r2SCAN run on ordered Hf0.5Zr0.5C (Fd-3m, no. 227) finished: volume = 12.8 Å³/atom
r2SCAN run on Pd5Pb (R-3m, no. 166) finished: shear modulus = 36 GPa, Young's modulus = 100 GPa
HSE06 run on cubic BaCl2 finished: computed least direct gap = 6.93 eV
r2SCAN+rVV10 run on CdSbP (C2, no. 5) finished: volume = 26.3 Å³/atom
r2SCAN run on TiCuGe (112) (I4/mmm, no. 139) finished: surface energy = 1.50 J/m2
r2SCAN run on Ba3Y4O9 (10-17) (R32, no. 155) finished: surface energy = 1.03 J/m2
PBEsol run on ScGe (Cmcm, no. 63) finished: formation energy = -0.91 eV/atom
r2SCAN run on PdPt5 (P4/mmm, no. 123) finished: density = 19.65 g/cm³, energy above competing phases = 13 meV/atom, cohesive energy = 5.42 eV/atom, states at Fermi level = 1.68 per eV per atom